Calculated properties

Calculations on V_O near the Al₂O₃/In₀.₅Ga₀.₅As(110) interface (0.8 Å into the amorphous Al2O3 from interface 2, the lower (110) face of In0.5Ga0.5As against Al2O3, at a site bonded to 2 Al + 1 Ga) with TASK (remark: one site in one model; one charge is only metastable; includes a wider rearrangement of the stack; not converged with the cell's size; the same calculation in HSE06 missed its lab check) yield a transition level above valence band of In0.5Ga0.5As (-1/-2) of 1.21 eV.

Calculations on P vacancy point defect near the junction of InP(001) and In₀.₅Ga₀.₅As lattice-coherent with it in the plane (2.3 Å into the InP from interface 1) with HISS (remark: one site in one model; one charge is only metastable; the same calculation in HSE06 missed its lab check) yield a transition level above valence band of In0.5Ga0.5As (+3/+1) of -0.05 eV, a transition level above valence band of In0.5Ga0.5As (+2/+1) of -0.24 eV and a transition level above valence band of In0.5Ga0.5As (+1/0) of 0.89 eV.